First-principles data

| Crystal | Space group | Functional | Bulk modulus [GPa] |
|---|---|---|---|
| ordered Hf₀.₇₅Ti₀.₂₅Al₂ | R3m | r2SCAN | 126 |